Crystal; Space group; Case; Functional; Theoretical bandgap energy [eV]
intermetallic NbMoNi6; P-6m2; superlattice with 1/1 periodicity; MGGAC; 0.0
BSiGeAs; I212121; superlattice with 1/1 periodicity; HSE06; 0.7
ZnHg2SSe2; Cmc21; -; GW (G0W0 from r2SCAN); 0.5
Zn2Si (zinc silicide); Fm-3m; -; OFR2; 0.0
ReMoB2; I-4m2; 1 + 1 superlattice; PBEsol; 0.0
MgCoPtSi2 (magnesium cobalt platinum silicide); C2/m; superlattice with 1/1 periodicity; PBEsol; 0.0
MnFeW2P4 (manganese iron tungsten phosphide); P-3m1; superlattice with 1/1 periodicity; r2SCAN; 0.0
Sb2S2Te; -; 2D form, two monolayers stacked with a 180° twist, sulfur above sulfur; r2SCAN+rVV10; 1.1